DFT results

- H/Si(001)-(2×1), H-covered everywhere but the reaction site, reaction H2Se(g) → SeH* + H* (dissociative adsorption) at the two atoms of one dimer (bare Si and bare Si), periodic surface cell, 2.36 nm²: HSE06-D3(BJ)//r2SCAN+rVV10 (remark: not checked against measurements) E_ads before reaction (negative = bound) -0.92 eV, energy of the product relative to the separated reactants -2.94 eV